Task: estimate the GGA-PBEsol result for an Ag dopant on a Pt site (Ag(Pt)) in Sc4Pt2PdCu (space group R-3m) (1 out of 8).
Answer: density of states within about 0.4 eV of the Fermi level 0.689 states/eV per atom

Task: estimate the vdW-DF3-opt1 result for a (11-20)-oriented LaInAl surface (space group P-6m2) (thickness t = 11.9 Å).
Answer: computed band gap 0.0 eV

Q: What does vdW-DF2 give for a Cl dopant on a S site (Cl(S)) in WSTe (space group F-43m) (1 out of 16) (remark: doubtful: it includes the strain energy of another functional's geometry)?
A: The substitution energy is 0.6 eV.

Q: What does rVV10 give for neutral Cu in an interstitial position (Cu(i)) in Mn2GeI6 (space group P-31m) (vs. pure elements, 27 atoms/cell) (remark: not the ground state)?
A: The formation energy is 1.6 eV.

Task: estimate the r²SCAN result for Zr3RuZn2 (space group P4/mmm).
Answer: elastic constant C33 165.9 GPa, elastic constant C44 62.92 GPa, Poisson's ratio (Hill average) 0.319, longitudinal speed of sound in a polycrystal 5.179 km/s, transverse speed of sound in a polycrystal 2.670 km/s and elastic Debye temperature 339.7 K

Task: estimate the GGA-PBEsol result for HfZrW2C4 (space group C2/m) (remark: doubtful: it relaxed to a cell whose proportions differ from the given one's by over 8%).
Answer: density of states within about 0.4 eV of the Fermi level 0.289 states/eV per atom

Q: What does DFT-LDA give for U3Ru2RhSn3 (space group P-6) (remark: doubtful: it includes the strain energy of another functional's geometry)?
A: The energy of mixing from URuSn and URhSn in the P31m structure is 2.499 meV/atom.

Task: estimate the r²SCAN result for Ba3AlInO6 (space group Cmcm).
Answer: electron effective mass 0.48 m_e

Task: estimate the GGA-PBEsol result for a (1 0 0)-oriented CaNbIr2Al surface (space group I-4m2) (thickness t = 8.3 Å).
Answer: surface energy 1.7 J/m2

Task: estimate the HSE result for a (11-20)-oriented Hf4C2AsS surface (space group P-6m2) (thickness t = 5.0 Å).
Answer: density of states within about 0.2 eV of the Fermi level 0.320 states/eV per atom

Task: estimate the PET-OMAD-S (machine-learned potential) result for a neutral Ru vacancy (Vac(Ru)) (4-fold site) in V2Ru3 (space group I4/mmm) (in the vanadium-rich limit, using a cell of 25 atoms).
Answer: formation energy 1.1 eV

Task: estimate the HSE06+D3 result for La4H8BrCl3 (space group Pm).
Answer: density 4.383 g/cm³, mean distance to the nearest neighbour 2.484 Å, lattice constant a 6.916 Å, lattice constant b 3.994 Å, lattice constant c 10.54 Å and β of the conventional cell 102.6 °

Q: What does GGA-PBEsol give for a Rh dopant on a W site (Rh(W)) in tetragonal WO3 (space group P4/ncc) (25% Rh-doped) (remark: doubtful: the moment doesn't fit the electron count, so bands are partly filled on this k-mesh)?
A: The net spin moment of the cell is 2.04 μB and the largest spin moment on one atom is 0.632 μB.

Q: What does MACE-MPA-0 (machine-learned potential) give for IrRh5Co8 (space group C2)?
A: The transverse speed of sound in a polycrystal is 3.204 km/s and the elastic Debye temperature is 456.8 K.

Q: What does r2SCAN+SOC give for a (10-10)-oriented Zn3S2Se surface (space group P31m) (thickness t = 11.5 Å)?
A: The ionization potential is 6.2 eV.

Task: estimate the optB88-vdW result for an Au dopant on a vanadium site (Au(V)) in V2GaC (space group P6_3/mmc) (1 out of 16).
Answer: density of states within about 0.4 eV of the Fermi level 0.630 states/eV per atom

Q: What does DFT-LDA give for a (1 1 0)-oriented BaSnNb2O8 surface (space group C2/m) (thickness t = 10.0 Å)?
A: The electron affinity is 3.0 eV.

Q: What does rev-vdW-DF2 give for a (0 1 0)-oriented MgNiIn surface (space group Pnma) (thickness t = 4.3 Å) (remark: doubtful)?
A: The density of states within about 0.2 eV of the Fermi level is 0.390 states/eV per atom.

Task: estimate the r²SCAN result for a P dopant on an O site (P(O)) in modified-fluorite RuO2 (1 out of 32).
Answer: lattice constant a 4.873 Å, mean distance from the doped site to its 3 nearest neighbours 2.022 Å and change in volume per atom 2.165 %

Task: estimate the GGA-PBEsol result for a (1 0 1)-oriented LuPb2 surface (space group I4/mmm) (thickness t = 10.9 Å) (remark: doubtful).
Answer: density of states within about 0.2 eV of the Fermi level 0.859 states/eV per atom

Task: estimate the GGA-PBEsol result for V7CrC4O4 (space group Cm).
Answer: magnetic moment 0.1 μB/atom

Task: estimate the GGA-PBEsol result for a Pb dopant on an Al site (Pb(Al)) in WAlO4 (space group C2/m) (1 out of 6).
Answer: substitution energy 7.4 eV

Q: What does GGA-PBEsol give for an In dopant on a W site (In(W)) in D019 WIr3 (1 out of 6)?
A: The substitution energy is 1.2 eV.

Q: What does optPBE-vdW give for a (11-20)-oriented RuB surface (space group P-6m2) (thickness t = 9.9 Å)?
A: The work function is 4.6 eV.

Q: What does HSE give for Ta3Au2 (space group I4/mmm)?
A: The computed band gap is 0.0 eV.

Q: What does GGA-PBEsol give for Ba2NiPtO6 (space group P3m1)?
A: The volume is 14 Å³/atom.

Q: What does GGA-PBEsol give for a Ge dopant on a Sb site (Ge(Sb)) (site 3 of 3) in InGa4As2Sb3 (space group R3m) (1 out of 9) (remark: doubtful: it relaxed to a cell whose proportions differ from the given one's by over 8%)?
A: The substitution energy is 0.5 eV.

Task: estimate the r²SCAN result for YbGd2In3 (space group P-3m1) (remark: 4f levels left out).
Answer: computed band gap 0.0 eV

Q: What does MACE-MPA-0 (machine-learned potential) give for a neutral Rh-on-Lu antisite (8-fold site) in Lu5Rh3 (space group P63/mcm) (32-atom cell, Rh-rich)?
A: The formation energy is -0.8 eV.

Task: estimate the HSE result for Mg2Zn3S5 (space group C2).
Answer: mean distance from S to its 4 nearest neighbours 2.391 Å

Q: What does PET-OMat-S (machine-learned potential) give for CdSn4Se5 (space group I4/mmm)?
A: The volume is 27 Å³/atom.

Task: estimate the PET-MAD-S 1.6 (machine-learned potential) result for a Bi dopant on a Sn site (Bi(Sn)) in Cu7Sn (space group Fm-3m) (1 out of 4).
Answer: substitution energy 1.3 eV